Computed values

zinc-blende GaAs, point defect La_Ga, neutral, La relaxed off the site | DFT (r2SCAN) | interatomic distance from La to each of its 3 nearest As among the neighbours of La and of its original site: 2.79 Å | distance r(La–As) to the 4th nearest As (counting atoms neighbouring La or its site before relaxation): 3.14 Å